Calculated properties

| compound | symmetry | system | theory | result |
|---|---|---|---|---|
| orthorhombic Cu3 O4 Sr1 | Cmmm, no. 65 | -1% uniaxial strain parallel to [010] | TM | net magnetic moment μ 0.00 μB per atom |
| cotunnite-type magnesium hydride | - | - | HSE06 hybrid DFT | calculated bandgap energy 2.88 eV |